Calculated properties

Task: estimate the MACE-MPA-0 (machine-learned potential) result for a neutral Sc-on-Pd antisite in Sc4PdNi2Ag [R-3m] (32-atom cell, from the pure elements).
Answer: energy of formation 2.7 eV

Task: estimate the hybrid DFT (HSE06) result for a neutral vacancy on the Au sublattice (next to 11 Au and 1 Ti) in TiAu<sub>8</sub> [I4/mmm] (27-atom cell, Au-rich) (remark: doubtful: it includes the strain energy of another functional's geometry).
Answer: energy of formation 0.6 eV

Q: What does DFT-LDA give for a neutral vacancy on the Se sublattice (site 2 of 2) in ordered Cs<sub>0.5</sub>Rb<sub>0.5</sub>YSe<sub>2</sub> [P-6m2] (32-atom cell, from the pure elements) (remark: doubtful: it includes the strain energy of another functional's geometry)?
A: The energy of formation is 4.7 eV.

Q: What does SCAN give for a neutral vacancy on the Na sublattice in NaLi<sub>4</sub>NBr<sub>2</sub> [R-3m] (32-atom cell, from the pure elements) (remark: doubtful: it includes the strain energy of another functional's geometry)?
A: The energy of formation is 1.6 eV.

Task: estimate the rev-vdW-DF2 result for a neutral Rh-on-Mg antisite (next to 8 Mg and 2 Rh) in Mg9LaRh3 [P-1] (26-atom cell, from the pure elements) (remark: doubtful: it includes the strain energy of another functional's geometry).
Answer: energy of formation -0.7 eV

Q: What does r²SCAN+D3(BJ)-ATM give for a neutral vacancy on the Ca sublattice in Ca<sub>2</sub>CdI<sub>6</sub> [P-31m] (27-atom cell, from the pure elements) (remark: doubtful: it includes the strain energy of another functional's geometry)?
A: The energy of formation is 7.1 eV.

Q: What does hybrid DFT (HSE06) give for a neutral Al vacancy (site 2 of 2) in La5InAl4 [P4/mmm] (40-atom cell, from the pure elements) (remark: doubtful: it includes the strain energy of another functional's geometry)?
A: The energy of formation is 1.1 eV.

Q: What does DFT (PBEsol) give for a neutral vacancy on the Al sublattice in YGa<sub>6</sub>Al [P4/mmm] (64-atom cell, from the pure elements)?
A: The energy of formation is 0.3 eV.

Task: estimate the DFT (PBEsol) result for a neutral As vacancy (8-fold site) in NaBe4As3 [R-3m] (32-atom cell, from the pure elements).
Answer: energy of formation 2.1 eV

Task: estimate the TM result for a neutral vacancy on the Si sublattice in HfTiSi [Pnma] (24-atom cell, from the pure elements) (remark: doubtful: it includes the strain energy of another functional's geometry).
Answer: energy of formation 4.1 eV

Task: estimate the rVV10 result for a neutral vacancy on the Se sublattice (site 3 of 3) in ordered GaTe<sub>0.5</sub>Se<sub>0.375</sub>S<sub>0.125</sub> [P1] (32-atom cell, from the pure elements).
Answer: energy of formation 2.6 eV

Task: estimate the DFT (PBEsol) result for a neutral Pd-on-In antisite (site 2 of 2) in Mg12PdIn3 [P4/mmm] (32-atom cell, from the pure elements).
Answer: energy of formation -0.7 eV

Task: estimate the MACE-MPA-0 (machine-learned potential) result for a neutral vacancy on the Co sublattice in Fe<sub>6</sub>CoSi [P4/mmm] (32-atom cell, from the pure elements).
Answer: energy of formation 2.1 eV

Q: What does mBEEF give for a neutral vacancy on the Ag sublattice in AgAl<sub>2</sub>Te<sub>4</sub> [P-42m] (28-atom cell, from the pure elements) (remark: doubtful: it includes the strain energy of another functional's geometry)?
A: The energy of formation is -0.3 eV.

Q: What does DFT (PBEsol) give for the neutral H interstitial in VW<sub>2</sub>B<sub>2</sub> [P4/mbm] (30-atom cell, from the pure elements)?
A: The energy of formation is 0.7 eV.

Q: What does SevenNet-l3i5 (machine-learned potential) give for a neutral Se antisite on the Pb site (site 3 of 4) in ordered PbS<sub>0.75</sub>Se<sub>0.25</sub> [Cmmm] (32-atom cell, from the pure elements)?
A: The energy of formation is 1.9 eV.

Q: What does MACE-MPA-0+D3(BJ) (machine-learned potential) give for a neutral vacancy on the Na sublattice in ordered K<sub>1.5</sub>Na<sub>0.5</sub>ZnSn [Pm] (32-atom cell, from the pure elements)?
A: The energy of formation is 0.8 eV.

Task: estimate the DFT (PBEsol) result for a neutral Hf vacancy (next to 6 C) in Hf2Ta2C3N [Pmmm] (32-atom cell, from the pure elements).
Answer: energy of formation 6.2 eV

Q: What does r²SCAN+SOC give for a neutral Ga antisite on the Al site in Sr<sub>5</sub>Ga<sub>2</sub>Al<sub>3</sub>Sn [P-6m2] (33-atom cell, from the pure elements) (remark: doubtful: it includes the strain energy of another functional's geometry)?
A: The energy of formation is -0.2 eV.

Q: What does MS-PBEl give for a neutral vacancy on the Al sublattice (15-fold site) in Fe<sub>5</sub>Al<sub>3</sub>B<sub>2</sub> [P4/mbm] (40-atom cell, from the pure elements) (remark: doubtful: it includes the strain energy of another functional's geometry)?
A: The energy of formation is 2.7 eV.

Task: estimate the hybrid DFT (HSE06) result for a neutral Tl vacancy in TlPdF3 [Pm-3m] (40-atom cell, from the pure elements) (remark: doubtful: it includes the strain energy of another functional's geometry).
Answer: energy of formation 1.4 eV

Q: What does PET-OMAD-S (machine-learned potential) give for a neutral Ga antisite on the Ge site (site 2 of 3) in La<sub>2</sub>Zn<sub>3</sub>GaGe<sub>4</sub> [P-4m2] (30-atom cell, from the pure elements) (remark: doubtful: it relaxed to a cell whose proportions differ from the given one's by over 8%)?
A: The energy of formation is -0.2 eV.

Task: estimate the SevenNet-l3i5 (machine-learned potential) result for the neutral B interstitial in Zr<sub>6</sub>CoAs<sub>2</sub> [P31m] (27-atom cell, from the pure elements).
Answer: energy of formation -0.2 eV

Q: What does DFT (PBEsol) give for neutral interstitial C in Zr<sub>4</sub>AuSnC<sub>2</sub> [P-6m2] (32-atom cell, from the pure elements)?
A: The energy of formation is 0.8 eV.

Task: estimate the DFT (r2SCAN) result for a neutral vacancy on the Mn sublattice in Fr<sub>2</sub>MnCl<sub>4</sub> [I4/mmm] (28-atom cell, from the pure elements).
Answer: energy of formation 4.0 eV

Q: What does BEEF-vdW give for a neutral In vacancy (site 4 of 6) in In6P2As3Sb [P3m1] (36-atom cell, from the pure elements) (remark: doubtful: it includes the strain energy of another functional's geometry)?
A: The energy of formation is 0.0 eV.

Q: What does DFT (PBEsol) give for a neutral As antisite on the Cu site in BaCuAsS<sub>4</sub> [I-4] (28-atom cell, from the pure elements)?
A: The energy of formation is 0.7 eV.

Task: estimate the r²SCAN+D3(BJ)-ATM result for the neutral H interstitial in ordered In<sub>0.5</sub>Ga<sub>0.5</sub>N [Pc] (32-atom cell, from the pure elements).
Answer: energy of formation 1.6 eV

Task: estimate the hybrid DFT (HSE06) result for a neutral vacancy on the Sb sublattice in a sheet of SiSbSe<sub>3</sub> (30-atom cell, from the pure elements) (remark: doubtful: it includes the strain energy of another functional's geometry).
Answer: energy of formation 2.2 eV

Q: What does HSE06+D3(BJ) give for a neutral vacancy on the Sn sublattice (site 3 of 3) in Sn<sub>3</sub>PtS<sub>5</sub>Te<sub>3</sub> [Cm] (24-atom cell, from the pure elements) (remark: doubtful: it includes the strain energy of another functional's geometry)?
A: The energy of formation is 2.2 eV.

Q: What does hybrid DFT (HSE06) give for a neutral vacancy on the S sublattice (site 2 of 2) in Sn<sub>3</sub>PS<sub>4</sub>F<sub>3</sub> [R3] (33-atom cell, from the pure elements) (remark: doubtful: it includes the strain energy of another functional's geometry)?
A: The energy of formation is 0.8 eV.

Task: estimate the r²SCAN+rVV10+SOC result for a neutral Ti-on-W antisite (site 1 of 3) in Hf3Ti2W3C4 [P3m1] (48-atom cell, from the pure elements) (remark: doubtful: it includes the strain energy of another functional's geometry).
Answer: energy of formation -2.4 eV